| Crystal | Case | Method | Mean bond length ⟨d(Sr–O)⟩ [angstrom] | Mean bond length ⟨d(Sr–N)⟩ [angstrom] | Intermolecular d_min(F···H) [angstrom] | Intermolecular d_min(C···H) [angstrom] | Shortest intermolecular H···H distance [angstrom] | Intermolecular d_min(Sr···C) [angstrom] |
|---|---|---|---|---|---|---|---|---|
| solid Sr(C11H14F6NO3)2 (C11H14F6NO3 has SMILES CCOCCOCCN=C(C=C([O-])C(F)(F)F)C(F)(F)F) | molecular crystal, space group P21, Z = 4 per primitive cell, hypothetical packing taken from the Ba analogue | rev-vdW-DF2 | 2.628 | 2.849 | 2.24 | 2.55 | 2.12 | 4.01 |